Simulation summary

Pd₈Sn₂Bi (C2/m), uniaxial strain ε = +1.6% along [100]
functional: r2SCAN
calculated energy band gap: 0.0 eV

Ba3SrGe2O6 (P-3m1)
functional: B1WC
calculated energy band gap: 3.2 eV

Pb₂MgZnSe₄ (Pmmm)
functional: BLYP
calculated energy band gap: 0.0 eV

Cs2NaCoC6N6 (Fm-3m)
functional: DD-r²SCANH
calculated energy band gap: 9.8 eV

PSe₂ (C2)
functional: rMS-RPBEl
calculated energy band gap: 1.6 eV

Hf2VS4Se2 (P3m1)
functional: rev-vdW-DF2
calculated energy band gap: 0.0 eV

InGa6P7 (I-4m2), +1% biaxial strain in the (110) plane
functional: HSE06
calculated energy band gap: 2.1 eV

C10H16N2O8Pd (P1), at 1 GPa
functional: GW (G₀W₀@r²SCAN)
calculated energy band gap: 5.4 eV

Cs2PbO2 (P-1)
functional: HSE06
calculated energy band gap: 2.7 eV

K₂ZrTaO₆ (Fm3̄m)
functional: HSEsol
calculated energy band gap: 0.0 eV

scandium oxyiodide (C2/m)
functional: DD-r²SCANH
calculated energy band gap: 3.8 eV

Bi₆O₈S (R3̄)
functional: GW (G₀W₀@HSE06)
calculated energy band gap: 3.1 eV

ScAl₂B₅N₈ (P3m1)
functional: HSE06+D3(BJ)
calculated energy band gap: 0.0 eV

rhenium (P6₃/mmc)
functional: HSE06
calculated energy band gap: 0.0 eV
experiment: Re (phase not stated): band gap = 0 eV (a metal, no gap)

AlB₃As₄ (R3m)
functional: AM05
remark: doubtful: the gap is so narrow that the bands may be crossed or inverted
calculated energy band gap: 0.1 eV

C₃H₅AuClN (P2₁/m), at 2 GPa
functional: GW (G₀W₀@HSE06)
calculated energy band gap: 5.4 eV